At the HSE06 level, Ga_Al near the Al2O3/Al0.25Ga0.75N(0001) interface (interface 1 between Al0.25Ga0.75N (Ga face, (0001)) and amorphous Al2O3, 4.8 Å into the Al2O3, 4 O nearest neighbours) (remark: one site in one model; shallow levels aren't counted) shows a charge state with the lowest formation energy at every Fermi level in the Al0.25Ga0.75N gap of 0.00 e.
At the HSE06 level, an Zn atom on the Ga site of a Ga dangling bond backed by three N, near the interface of Si3N4 on the polar faces of Al0.25Ga0.75N (cation-polar (0001) Al0.25Ga0.75N/Si3N4 interface #1, site 0.6 Å into Al0.25Ga0.75N) (remark: one site in one model; shallow levels aren't counted) shows a charge state with the lowest formation energy at every Fermi level in the Al0.25Ga0.75N gap of 0.00 e.